{"formula": "PdNiP", "sg": "P4/nmm", "xc": "r2SCAN meta-GGA", "Ni 3d PDOS per atom integrated over occupied states": 8.8, "Ni 3d-band center vs. E_F (occupied states) [eV]": -2.94, "Pd 4d PDOS per atom integrated over occupied states": 9.1, "Pd 4d-band center vs. E_F (occupied states) [eV]": -3.79, "P 3p PDOS per atom integrated over occupied states": 3.7, "P 3p-band center vs. E_F (occupied states) [eV]": -5.77}
{"formula": "K2Sb2Se5", "sg": "P-1", "xc": "r2SCAN+rVV10", "K 3p PDOS per atom integrated over occupied states": 6.0, "centroid of the occupied K 3p PDOS (E_VBM = 0) [eV]": -14.11, "Sb 5s PDOS per atom integrated over occupied states": 1.8, "centroid of the occupied Sb 5s PDOS (E_VBM = 0) [eV]": -8.88, "Sb 5p PDOS per atom integrated over occupied states": 2.6, "Se 4p PDOS per atom integrated over occupied states": 4.6}
{"formula": "Pt9CrZr2", "sg": "P4/mmm", "xc": "r2SCAN meta-GGA", "Zr 4d PDOS per atom integrated over occupied states": 2.9, "Zr 4d-band center vs. E_F (occupied states) [eV]": -3.80, "Cr 3d PDOS per atom integrated over occupied states": 4.8, "Cr 3d-band center vs. E_F (occupied states) [eV]": -1.72, "Pt 5d PDOS per atom integrated over occupied states": 8.9, "Pt 5d-band center vs. E_F (occupied states) [eV]": -3.59}
{"formula": "CaCe2RhPt2Pb3", "sg": "Amm2", "xc": "r2SCAN meta-GGA", "Ce 5d PDOS per atom integrated over occupied states": 2.2, "Ce 5d-band center vs. E_F (occupied states) [eV]": -2.66, "Ce 4f PDOS per atom integrated over occupied states": 1.2, "Ce 4f-band center vs. E_F (occupied states) [eV]": -0.33, "Rh 4d PDOS per atom integrated over occupied states": 8.4, "Rh 4d-band center vs. E_F (occupied states) [eV]": -2.24}
{"formula": "Ga2Sn", "sg": "Fd-3m", "xc": "r2SCAN meta-GGA", "Sn 5p PDOS per atom integrated over occupied states": 2.0, "Sn 5p-band center vs. E_F (occupied states) [eV]": -3.35}
{"formula": "Al3PdLa", "sg": "I-4m2", "xc": "r2SCAN meta-GGA", "Al 3p PDOS per atom integrated over occupied states": 2.2, "Al 3p-band center vs. E_F (occupied states) [eV]": -2.74}
{"formula": "C11H13N2O5PZn", "sg": "P21", "xc": "r2SCAN+rVV10", "C 2p PDOS per atom integrated over occupied states": 2.7, "centroid of the occupied C 2p PDOS (E_VBM = 0) [eV]": -5.22, "P 3p PDOS per atom integrated over occupied states": 1.4, "centroid of the occupied P 3p PDOS (E_VBM = 0) [eV]": -7.03, "O 2p PDOS per atom integrated over occupied states": 5.0, "centroid of the occupied O 2p PDOS (E_VBM = 0) [eV]": -4.46}
{"formula": "InScNiTe3", "sg": "Cmcm", "xc": "r2SCAN+rVV10", "Ni 3d PDOS per atom integrated over occupied states": 8.9, "Ni 3d-band center vs. E_F (occupied states) [eV]": -1.68, "Sc 3d PDOS per atom integrated over occupied states": 1.9, "Sc 3d-band center vs. E_F (occupied states) [eV]": -2.25, "In 5s PDOS per atom integrated over occupied states": 1.7, "In 5s-band center vs. E_F (occupied states) [eV]": -3.93}
{"formula": "C18H10S2", "sg": "P21/c", "xc": "r2SCAN+rVV10", "C 2p PDOS per atom integrated over occupied states": 3.1, "H 1s PDOS per atom integrated over occupied states": 0.7, "centroid of the occupied H 1s PDOS (E_VBM = 0) [eV]": -6.30, "S 3p PDOS per atom integrated over occupied states": 4.0, "centroid of the occupied S 3p PDOS (E_VBM = 0) [eV]": -3.76}
{"formula": "Ba2Zn6Si3", "sg": "P-62m", "xc": "r2SCAN meta-GGA", "Ba 5p PDOS per atom integrated over occupied states": 6.0, "Ba 5p-band center vs. E_F (occupied states) [eV]": -13.50, "Zn 3d PDOS per atom integrated over occupied states": 10, "Zn 3d-band center vs. E_F (occupied states) [eV]": -7.53, "Si 3p PDOS per atom integrated over occupied states": 4.1, "Si 3p-band center vs. E_F (occupied states) [eV]": -2.61}
{"formula": "WTi2Ge6", "sg": "C222", "xc": "r2SCAN meta-GGA", "Ti 3d PDOS per atom integrated over occupied states": 3.1, "Ti 3d-band center vs. E_F (occupied states) [eV]": -1.94, "W 5d PDOS per atom integrated over occupied states": 5.2, "W 5d-band center vs. E_F (occupied states) [eV]": -2.81, "Ge 4s PDOS per atom integrated over occupied states": 1.4, "Ge 4s-band center vs. E_F (occupied states) [eV]": -8.81}
{"formula": "Zn8NbTa3", "sg": "P3m1", "xc": "r2SCAN meta-GGA", "Ta 5d PDOS per atom integrated over occupied states": 4.6, "Ta 5d-band center vs. E_F (occupied states) [eV]": -1.47, "Nb 4d PDOS per atom integrated over occupied states": 4.8, "Nb 4d-band center vs. E_F (occupied states) [eV]": -1.43, "Zn 3d PDOS per atom integrated over occupied states": 9.9, "Zn 3d-band center vs. E_F (occupied states) [eV]": -7.35}
{"formula": "TaPd12Ga3", "sg": "P4/mmm", "xc": "r2SCAN meta-GGA", "Ga 4p PDOS per atom integrated over occupied states": 1.9, "Ga 4p-band center vs. E_F (occupied states) [eV]": -3.78}
{"formula": "AlGaPt6Ba2", "sg": "R-3m", "xc": "r2SCAN meta-GGA", "Ga 4p PDOS per atom integrated over occupied states": 2.4, "Ga 4p-band center vs. E_F (occupied states) [eV]": -3.59, "Al 3p PDOS per atom integrated over occupied states": 2.3, "Al 3p-band center vs. E_F (occupied states) [eV]": -3.29}
{"formula": "Pd4LaSi12", "sg": "Im-3", "xc": "r2SCAN meta-GGA", "Si 3p PDOS per atom integrated over occupied states": 2.6, "Si 3p-band center vs. E_F (occupied states) [eV]": -3.33}
{"formula": "AgPt2Ge4", "sg": "C2/m", "xc": "r2SCAN meta-GGA", "Ge 4p PDOS per atom integrated over occupied states": 2.6, "Ge 4p-band center vs. E_F (occupied states) [eV]": -3.87}
{"formula": "C14H10CdN2O5", "sg": "P2/c", "xc": "r2SCAN+rVV10", "C 2p PDOS per atom integrated over occupied states": 2.6, "centroid of the occupied C 2p PDOS (E_VBM = 0) [eV]": -4.93, "O 2p PDOS per atom integrated over occupied states": 4.8, "centroid of the occupied O 2p PDOS (E_VBM = 0) [eV]": -3.95}
{"formula": "RuVNb14", "sg": "P4/mmm", "xc": "r2SCAN meta-GGA", "Nb 4d PDOS per atom integrated over occupied states": 4.2, "Nb 4d-band center vs. E_F (occupied states) [eV]": -1.76, "V 3d PDOS per atom integrated over occupied states": 3.7, "V 3d-band center vs. E_F (occupied states) [eV]": -1.39, "Ru 4d PDOS per atom integrated over occupied states": 7.2, "Ru 4d-band center vs. E_F (occupied states) [eV]": -2.63}
{"formula": "AuPd6Rh", "sg": "P4/mmm", "xc": "r2SCAN meta-GGA", "Rh 4d PDOS per atom integrated over occupied states": 8.1, "Rh 4d-band center vs. E_F (occupied states) [eV]": -2.54, "Pd 4d PDOS per atom integrated over occupied states": 9.3, "Pd 4d-band center vs. E_F (occupied states) [eV]": -2.59, "Au 5d PDOS per atom integrated over occupied states": 9.7, "Au 5d-band center vs. E_F (occupied states) [eV]": -4.07}
{"formula": "Zn6PdRh5", "sg": "Cmmm", "xc": "r2SCAN meta-GGA", "Rh 4d PDOS per atom integrated over occupied states": 8.7, "Rh 4d-band center vs. E_F (occupied states) [eV]": -1.91, "Pd 4d PDOS per atom integrated over occupied states": 9.5, "Pd 4d-band center vs. E_F (occupied states) [eV]": -3.01, "Zn 3d PDOS per atom integrated over occupied states": 10, "Zn 3d-band center vs. E_F (occupied states) [eV]": -6.76}
{"formula": "ThNI (thorium nitride iodide)", "sg": "P4/nmm", "xc": "r2SCAN+rVV10", "Th 6d PDOS per atom integrated over occupied states": 1.9, "centroid of the occupied Th 6d PDOS (E_VBM = 0) [eV]": -2.63, "Th 5f PDOS per atom integrated over occupied states": 0.7, "centroid of the occupied Th 5f PDOS (E_VBM = 0) [eV]": -1.17, "N 2p PDOS per atom integrated over occupied states": 3.8, "centroid of the occupied N 2p PDOS (E_VBM = 0) [eV]": -1.50}
{"formula": "Al3Tl2RbF12", "sg": "R-3m", "xc": "r2SCAN meta-GGA", "Al 3p PDOS per atom integrated over occupied states": 0.5, "centroid of the occupied Al 3p PDOS (E_VBM = 0) [eV]": -4.09, "F 2p PDOS per atom integrated over occupied states": 5.7, "centroid of the occupied F 2p PDOS (E_VBM = 0) [eV]": -2.49}
{"formula": "AlBaGe", "sg": "P63/mmc", "xc": "r2SCAN meta-GGA", "Ge 4p PDOS per atom integrated over occupied states": 3.5, "Ge 4p-band center vs. E_F (occupied states) [eV]": -2.73}
{"formula": "Mg3InGa8", "sg": "P3m1", "xc": "r2SCAN meta-GGA", "In 5s PDOS per atom integrated over occupied states": 1.3, "In 5s-band center vs. E_F (occupied states) [eV]": -4.40, "In 5p PDOS per atom integrated over occupied states": 1.7, "In 5p-band center vs. E_F (occupied states) [eV]": -4.16, "Ga 4s PDOS per atom integrated over occupied states": 1.2, "Ga 4s-band center vs. E_F (occupied states) [eV]": -6.00}
{"formula": "Al3Pd2CoHf3", "sg": "P-62m", "xc": "r2SCAN meta-GGA", "Hf 5d PDOS per atom integrated over occupied states": 3.0, "Hf 5d-band center vs. E_F (occupied states) [eV]": -2.49, "Co 3d PDOS per atom integrated over occupied states": 8.0, "Co 3d-band center vs. E_F (occupied states) [eV]": -1.55, "Pd 4d PDOS per atom integrated over occupied states": 9.1, "Pd 4d-band center vs. E_F (occupied states) [eV]": -4.21}
{"formula": "PuRhCa2O6", "sg": "P21/c", "xc": "r2SCAN+U", "Rh 4d PDOS per atom integrated over occupied states": 7.2, "centroid of the occupied Rh 4d PDOS (E_VBM = 0) [eV]": -2.45, "Pu 6d PDOS per atom integrated over occupied states": 1.6, "centroid of the occupied Pu 6d PDOS (E_VBM = 0) [eV]": -4.44, "Pu 5f PDOS per atom integrated over occupied states": 4.8, "centroid of the occupied Pu 5f PDOS (E_VBM = 0) [eV]": -2.28}
{"formula": "TiFe2Ir", "sg": "F-43m", "xc": "r2SCAN meta-GGA", "Ti 3d PDOS per atom integrated over occupied states": 2.9, "Ti 3d-band center vs. E_F (occupied states) [eV]": -2.63, "Fe 3d PDOS per atom integrated over occupied states": 6.7, "Fe 3d-band center vs. E_F (occupied states) [eV]": -2.69, "Ir 5d PDOS per atom integrated over occupied states": 8.0, "Ir 5d-band center vs. E_F (occupied states) [eV]": -3.67}
{"formula": "TbI3O9", "sg": "P21/c", "xc": "r2SCAN meta-GGA", "Tb 5d PDOS per atom integrated over occupied states": 1.1, "centroid of the occupied Tb 5d PDOS (E_VBM = 0) [eV]": -3.13, "I 5p PDOS per atom integrated over occupied states": 2.2, "centroid of the occupied I 5p PDOS (E_VBM = 0) [eV]": -4.91, "O 2p PDOS per atom integrated over occupied states": 4.9, "centroid of the occupied O 2p PDOS (E_VBM = 0) [eV]": -2.14}
{"formula": "YEuGe2O7", "sg": "C2", "xc": "r2SCAN meta-GGA", "Ge 4s PDOS per atom integrated over occupied states": 0.5, "centroid of the occupied Ge 4s PDOS (E_VBM = 0) [eV]": -6.98, "Ge 4p PDOS per atom integrated over occupied states": 1.0, "centroid of the occupied Ge 4p PDOS (E_VBM = 0) [eV]": -3.91, "O 2p PDOS per atom integrated over occupied states": 5.0, "centroid of the occupied O 2p PDOS (E_VBM = 0) [eV]": -2.15}
{"formula": "VBa2N3", "sg": "Cmce", "xc": "r2SCAN meta-GGA", "Ba 5p PDOS per atom integrated over occupied states": 5.9, "centroid of the occupied Ba 5p PDOS (E_VBM = 0) [eV]": -12.09, "V 3d PDOS per atom integrated over occupied states": 3.3, "centroid of the occupied V 3d PDOS (E_VBM = 0) [eV]": -2.60, "N 2p PDOS per atom integrated over occupied states": 4.4, "centroid of the occupied N 2p PDOS (E_VBM = 0) [eV]": -1.82}
{"formula": "Co2FeCr", "sg": "P4/mmm", "xc": "r2SCAN meta-GGA", "Cr 3d PDOS per atom integrated over occupied states": 5.0, "Cr 3d-band center vs. E_F (occupied states) [eV]": -2.73, "Fe 3d PDOS per atom integrated over occupied states": 6.7, "Fe 3d-band center vs. E_F (occupied states) [eV]": -3.20, "Co 3d PDOS per atom integrated over occupied states": 7.8, "Co 3d-band center vs. E_F (occupied states) [eV]": -2.35}
{"formula": "RbN2H6Br", "sg": "C2/c", "xc": "r2SCAN+rVV10", "Br 4p PDOS per atom integrated over occupied states": 5.7, "centroid of the occupied Br 4p PDOS (E_VBM = 0) [eV]": -0.44}